Q: What does DFT (PBEsol) give for CaAl2ZrO6 (R32)?
A: The calculated minimum direct band gap is 3.743 eV.

Q: What does hybrid DFT (HSE06) give for CdGaSbSe (R3m, no. 160)?
A: The calculated minimum direct band gap is 0.909 eV.

Task: estimate the hybrid DFT (HSE06) result for AlLiS₂ (I-42d, no. 122).
Answer: calculated minimum direct band gap 4.602 eV, hole effective mass m_h* harmonically averaged over directions 0.709 mₑ, Voigt–Reuss–Hill shear modulus 24.56 GPa, polycrystalline Young's modulus (Hill) 63.17 GPa, stiffness matrix element C11 71.55 GPa and stiffness matrix element C12 30.34 GPa

Task: estimate the vdW-DF3-opt2 result for Ag3PO4 (P-43n) (+1.6% uniaxial strain along [001]).
Answer: calculated minimum direct band gap 0.252 eV

Task: estimate the GW (G0W0@r²SCAN) result for CaWO4 (I41/a).
Answer: calculated minimum direct band gap 6.335 eV and median of the optical transition energies 10.91 eV

Task: estimate the DD-RSH-CAM result for C₅N₄ (R3c, no. 161).
Answer: calculated minimum direct band gap 9.732 eV

Task: estimate the MN12-SX result for BrI₃Pb₂ (P-3m1, no. 164).
Answer: calculated minimum direct band gap 2.462 eV and hole effective mass m_h* harmonically averaged over directions 0.860 mₑ

Q: What does DFT (PBEsol) give for HIOSr (P6₃mc, no. 186)?
A: The calculated minimum direct band gap is 3.502 eV.

Task: estimate the rev-vdW-DF2 result for C3S8 (P-1) (at 1.5 GPa).
Answer: calculated minimum direct band gap 1.463 eV

Task: estimate the r²SCANh result for Ag₂AuS₂Tl (C2/c, no. 15).
Answer: calculated minimum direct band gap 1.934 eV

Task: estimate the hybrid DFT (HSE06) result for AgBaBiSr (F-43m, no. 216).
Answer: calculated minimum direct band gap 0.627 eV

Q: What does DD-RSH-CAM give for GeInLaN₂O₂ (P3m1, no. 156)?
A: The calculated minimum direct band gap is 2.420 eV.

Q: What does DFT (r2SCAN) give for SiP2O6F2 (P-3)?
A: The calculated minimum direct band gap is 7.530 eV.

Q: What does evGW0@r²SCAN give for Al₃BInN₅ (Cm, no. 8)?
A: The calculated minimum direct band gap is 3.760 eV.

Task: estimate the hybrid DFT (HSE06) result for BeHg3Te4 (P-4m2).
Answer: calculated minimum direct band gap 0.557 eV

Task: estimate the DFT (r2SCAN) result for stannite Cu₂GeHgS₄ (I-42m, no. 121) (-2% biaxial strain in the (100) plane).
Answer: calculated minimum direct band gap 0.282 eV
Measurements on unstrained Cu2GeHgS4 (high-temperature orthorhombic, Pmn21) find a band gap of 1.6 eV.